First-principles data

5-monolayer-thick MoS2 film stacked AbA/BcB/AbA/BaB/AcA from bottom to top, sites labeled bottom to top, uppercase for anions and lowercase for cations / rev-vdW-DF2 (remark: not checked against measurements) / distance between neighboring atomic planes at the interface of layers 1 and 2 from the bottom 3.018 Å / distance between neighboring atomic planes at the interface of layers 2 and 3 from the bottom 3.018 Å / distance between neighboring atomic planes at the interface of layers 3 and 4 from the bottom 3.042 Å / distance between neighboring atomic planes at the interface of layers 4 and 5 from the bottom 3.019 Å